Computed values

## trigonal Sc2YN3 [#164]
DFT (PBE) results
V/N: 13 Å³ per atom

## Co3Cu4Ti [P3m1]
DFT (PBE) results
density of states within about 0.2 eV of the Fermi energy: 0.663 states/eV per atom
near-E_F spin polarization: -38.08 %
highest spin moment of any atom: 1.638 μB